crystal	functional	work of separation (WoS) [J/m2]	closest atomic contact across the interface [angstrom]	interface dipole (ID) [eV]
R-3c Cr2O3(01-12) on R-3c Fe2O3(01-12), fit 2	r2SCAN+rVV10	3.19	1.93	-0.214
P-3m1 PtS2(0001) on Cmc21 Al4CO4(110)	r2SCAN+rVV10	0.307	2.53	-0.394